Simulation summary

The 18 Ga atoms in amorphous indium-gallium oxide (3:1 In:Ga) (quenched structure 5, no defects) was studied in DFT (r2SCAN) (remark: not checked against measurements; a learned potential made the glass), where its standard deviation over atoms of the initial-state Ga 1s shift equals 0.25 eV, its lowest initial-state Ga 1s binding-energy shift (relative to their mean) equals -0.59 eV and its highest initial-state Ga 1s binding-energy shift (relative to their mean) equals 0.28 eV.